{"compound": "HfTi4N4", "space_group": "I4/m", "system": "neutral Ti vacancy, 36-atom cell, from the pure elements", "method": "PBEsol", "formation energy [eV]": 3.7}
{"compound": "(11-20)-oriented NbCrCN surface", "space_group": "R3m", "system": "film thickness 9.2 Å", "method": "HSE06", "remark": "doubtful", "work function [eV]": 3.7}
{"compound": "WSnS2Te2", "space_group": "P1", "system": "Se substituting for S (site 1 of 4), 1 in 8", "method": "LDA", "density of states within about 0.4 eV of the Fermi level [states/eV per atom]": 0.382}
{"compound": "Al2CuSe4", "space_group": "I-42m", "method": "PET-OMat-S (machine-learned potential)", "elastic constant C44 [GPa]": 27.08, "Poisson's ratio (Hill average)": 0.249, "longitudinal speed of sound in a polycrystal [km/s]": 3.791, "transverse speed of sound in a polycrystal [km/s]": 2.192, "elastic Debye temperature [K]": 251.5}
{"compound": "Zr4ZnC2Bi", "space_group": "P-6m2", "method": "HSE06", "density of states within about 0.4 eV of the Fermi level [states/eV per atom]": 0.439}
{"compound": "Y3Cu4Zn2", "space_group": "C2/m", "system": "(010) surface, 8.5 Å film", "method": "r2SCAN", "work function [eV]": 3.6}
{"compound": "HfZrSbAs", "space_group": "P63mc", "system": "Ti substituting for Zr, 1 in 8", "method": "r2SCAN+SOC", "remark": "doubtful: it includes the strain energy of another functional's geometry", "substitution energy [eV]": 0.7}
{"compound": "(010)-oriented ZnCd2SeTe2 surface", "space_group": "Cm", "system": "film thickness 4.4 Å", "method": "LDA", "remark": "doubtful: it includes the strain energy of another functional's geometry", "surface energy [J/m2]": 0.4}